Formula  Case  Theory  Remark  Effective correlation energy U (negative for negative-U behavior), charge state +2 [eV]
interstitial Cu near the interface of amorphous SiO2 on amorphous InGaZnO4  0.2 Å into the amorphous InGaZnO4 from interface 2, bonded to 4 O at charge +3, bonded to 2 O at charge +1  hybrid DFT (HSE06)  one site in one model; not converged with the cell's size  2.46